Simulation summary

When CoAuInSb [P2/m] is calculated with mBEEF (remark: doubtful: it includes the strain energy of another functional's geometry), the formation energy is -0.1 eV per atom. We ran PET-OMat-S (machine-learned potential) on Ni2RhAl4 [R-3m] and found that its volume is 14 Å³ per atom. We ran r2SCAN on PuPd3C [Pm-3m] and found that its density of states within about 0.2 eV of the Fermi level is 1.458 states/eV per atom, its spin polarisation near the Fermi level is 55.32 % and its largest spin moment on one atom is 5.130 μB. We ran PBEsol+DMFT on 1T-NbTe2 [#164] (-2.4% axial strain in the [11-20] direction) and found that its largest lasting moment of a d shell in the paramagnet is 0.211 μB, its largest instantaneous moment of a d shell is 1.771 μB and its mass enhancement of the quasiparticles is 1.146. We ran HSE06 on MgSiO3 post-perovskite [#63] (-3% biaxial strain in (001), no Poisson relaxation) and found that its theoretical smallest direct gap is 7.935 eV, its median energy of the optical transitions is 16.52 eV, its energy relative to the unstrained cell is 29.64 meV/atom and its mean in-plane stress, positive in tension is -20.49 GPa. In the lab, unstrained MgSiO3 (enstatite, Pbca) shows a band gap of 8.8 eV (300 K, normal-incidence specular reflectance). We ran vdW-DF-cx on Ba2CdSeO6 [Fm-3m] and found that its shear modulus (Hill average) is 69.83 GPa, its Young's modulus (Hill average) is 174.1 GPa, its elastic constant C11 is 213.6 GPa, its elastic constant C12 is 64.70 GPa, its elastic constant C44 is 66.92 GPa and its Poisson's ratio (Hill average) is 0.246. We ran PBEsol on ordered In0.25Ga0.75P0.5Sb0.5 [#35] (Cmm2 site ordering) and found that its volume is 25 Å³ per atom. When MgSc2SnO6 [#146] is calculated with MS-B86bl, the electron effective mass is 0.56 electron masses. When cubic antiperovskite Ba3SnO is calculated with MACE-MPA-0 (machine-learned potential), the shear modulus (Hill average) is 24.14 GPa, the Young's modulus (Hill average) is 60.40 GPa, the elastic constant C11 is 73.86 GPa, the elastic constant C12 is 23.67 GPa, the elastic constant C44 is 23.53 GPa and the Poisson's ratio (Hill average) is 0.251. We ran HSE06+D3 on ordered Sb2S1.5SeTe0.5 [#156] (+1.5% axial strain in the [1-100] direction) and found that its theoretical band gap is 0.7 eV. We ran r2SCAN on InB3N4 [Amm2] (-0.75% biaxial strain in the (010) plane) (remark: doubtful: two programs disagree under PBEsol) and found that its electron effective mass is 0.38 electron masses. We ran BEEF-vdW on Sr2OPo [P4/nmm] and found that its hole mass (harmonic mean over directions) is 0.637 m_e, its shear modulus (Hill average) is 17.95 GPa, its Young's modulus (Hill average) is 46.49 GPa, its elastic constant C11 is 62.74 GPa and its elastic constant C12 is 51.47 GPa. When wurtzite MgTe (-4.5% axial strain in the [11-20] direction) is calculated with PBEsol, the hole mass (harmonic mean over directions) is 0.463 m_e, the energy relative to the unstrained cell is 7.412 meV/atom and the uniaxial stress, positive in tension is -1.604 GPa. We ran rev-vdW-DF2 on PtZr2S3Se3 [R3] and found that its formation energy is -1.1 eV per atom. When CaLa2Ag6 [#191] (uniaxial [11-20] strain of -2.4%, laterally clamped) is calculated with HSE06, the theoretical band gap is 0.0 eV. When Ti2CoNi2Si4 [#164] is calculated with LDA, the density of states within about 0.2 eV of the Fermi level is 0.596 states/eV per atom.